Computed values

HfOsSi in P-62m
functional: PBEsol
remark: the lattice has imaginary phonons at 295 K in one or more functionals
lattice constant a: 6.5756 Å
lattice constant c: 3.7033 Å

gaseous TeMe(SH)⁺, doublet, cation of: methyl(sulfanyl)tellurium
functional: ωB97X-D3(BJ)
zero-point energy: 1.274 eV
lowest harmonic wavenumber: 102 cm-1
highest harmonic wavenumber: 3202 cm-1

MoF6* + BH2* → MoF5* + BH2F* on Mo(110)
functional: optB88-vdW//rev-vdW-DF2
remark: the same calculation in rev-vdW-DF2 missed its lab check; an adsorbed state has a lower form, perhaps behind a barrier; the path may rise further; a lower minimum lies just before the saddle; only an estimate, as no saddle converged; further bonds break past the saddle
activation barrier from the separately adsorbed reactants: 0.15 eV

beta-gallium oxide in C2/m, point defect V_Ga, charge 0, spin 1/2, on the Ga site with 4 O at a mean 1.84 Å, about C1 symmetry, nucleus: O with 1 O at 1.31 Å and 1 Ga at 1.99 Å, 1.31 Å from the atom with the most spin
functional: r²SCAN on HSE06 geometries
remark: this charge is never the stable one; in a test radical the isotropic part was over 25% off the all-electron value
isotropic ¹⁷O hyperfine coupling a: -55.1 MHz
axial ¹⁷O hyperfine coupling b (A∥ = a + 2b): -66.9 MHz

HCOOH adsorbed on the fluorinated wurtzite ZnO(10-10) surface with a surface F density of 11.9 nm⁻², 0.75 intact molecules per nm²
functional: HSE06-D3//r²SCAN+rVV10
remark: not checked against measurements; the surface is metastable, as it has a lower form; at best metastable, as a reacted form is lower in r2SCAN+rVV10
adsorption energy (negative if bound): -1.03 eV

gaseous AlCl(dmp), name: chloro(3-dimethylaminopropyl)aluminium
functional: ωB97M-V//ωB97X-D3(BJ)
remark: not checked against measurements
adiabatic electron affinity: 0.87 eV

O vacancy in the vicinity of the a-In3GaZn2O8/a-HfO2 interface, 0.5 Å into the amorphous In3GaZn2O8 from interface 2, total charge 0, reaction: the O vacancy + H2 → 2 H on its cations
functional: r²SCAN
remark: one path at one site in one model; may include a change elsewhere in the stack; not checked against measurements
energy of the final state relative to the neutral site alone and H2 in the gas: 0.57 eV

gaseous PH3, name: phosphine
functional: CCSD(T)//ωB97X-D3(BJ)
remark: not checked against measurements
adiabatic ionization energy: 9.81 eV